We ran DFT (PBEsol) on Nb6SeTe in Pm-3 and found that its formation energy per atom is -0.23 eV per atom.
We ran WC on B3W4 in C2/m (remark: doubtful: it includes the strain energy of another functional's geometry) and found that its formation energy per atom is -0.29 eV per atom.
When Ca2InO8Sc3 in Cm is calculated with SevenNet-0 (machine-learned potential), the formation energy per atom is -3.06 eV per atom.
We ran r2SCAN meta-GGA on TaO in Pm-3m and found that its formation energy per atom is -2.16 eV per atom.
When HfP2Ti3 in I4mm is calculated with SCAN+rVV10 (remark: doubtful: it includes the strain energy of another functional's geometry), the formation energy per atom is -1.17 eV per atom.
We ran HSE06 hybrid DFT on AgIrScZr in F-43m (remark: doubtful: it includes the strain energy of another functional's geometry) and found that its formation energy per atom is -0.62 eV per atom.
When Al3Au3La in Pmmn is calculated with HSE06 hybrid DFT (remark: doubtful: it includes the strain energy of another functional's geometry), the formation energy per atom is -0.72 eV per atom.
We ran DFT (PBEsol) on Ra2AsI in R-3m and found that its formation energy per atom is -1.42 eV per atom.
We ran r2SCAN+D3(BJ)-ATM on NbS5V in P21/m and found that its formation energy per atom is -1.07 eV per atom.
When Bi3In3Se5Te in Cm is calculated with MACE-MPA-0 (machine-learned potential), the formation energy per atom is -0.35 eV per atom.
When In3AlAs4 in Amm2 is calculated with r2SCAN meta-GGA, the formation energy per atom is -0.43 eV per atom.
When Al3Au2Sc3Zn in Cm is calculated with HSE06 hybrid DFT (remark: doubtful: it includes the strain energy of another functional's geometry), the formation energy per atom is -0.67 eV per atom.
We ran DFT-LDA on CaLa4N4 in I4/m (remark: doubtful: it includes the strain energy of another functional's geometry) and found that its formation energy per atom is -1.37 eV per atom.
When Sc4IrCu2Zn in R-3m is calculated with N12 (remark: doubtful: it includes the strain energy of another functional's geometry), the formation energy per atom is -0.44 eV per atom.
When Ge4NiPd3 in Pm is calculated with PET-OMat-S (machine-learned potential), the formation energy per atom is -0.39 eV per atom.
We ran r2SCAN meta-GGA on BiNi2SbSc2 in R3m and found that its formation energy per atom is -0.85 eV per atom.